CsVN2 [Fd-3m] by HSE06 => mean atomic volume 17.7 A^3/atom
monoclinic Y2GeBr2 [C2/m] by LDA => mean atomic volume 26.7 A^3/atom
orthorhombic GaInSbAs [Pmc2_1] by r2SCAN => mean atomic volume 28.6 A^3/atom
trigonal K4SeSO6 [P3m1] by r²SCAN+D3(BJ) => mean atomic volume 18.0 A^3/atom